Formula & System & Method & Remark & Result \\
\hline
bare Pnma-NiSi(010) (shortest cell edge along b) & Zr atom (bonded to 4 N, and to Ni and Si of the surface) of intact adsorbed Zr(NEtMe)4, coverage 0.44 per nm² & r²SCAN+rVV10 & the thin slab distorts; the surface is metastable, as it has a lower form; partly dissociated, with a bond stretched by over 18% & length of the shortest zirconium–nitrogen bond 2.06 Å; Zr-N bond length (max) 2.45 Å; adsorbate–surface Zr–Ni bond length 2.99 Å; adsorbate–surface Zr–Si bond length 3.09 Å; height along the surface normal, measured from the adsorbate-free slab's topmost heavy atom 2.3 Å \\
fluorinated monoclinic HfO2(-111), with 18.3 F per nm² & Zr atom (bonded to 4 N, and to 2 F of the surface) of intact adsorbed Zr(NMe2)4, coverage 0.76 per nm² & r²SCAN+rVV10 & the surface is metastable, as it has a lower form; a bond of the surface opens & length of the shortest zirconium–nitrogen bond 1.99 Å; Zr-N bond length (max) 2.41 Å; shortest Zr–F_surf bond distance 2.26 Å; maximum Zr–F bond distance to the substrate 2.50 Å; height along the surface normal, measured from the adsorbate-free slab's topmost heavy atom 1.4 Å \\